DFT results

Cd₇ZnSe₈ in P3m1 was studied in SG4, where its average volume per atom equals 27.5 Å3/atom.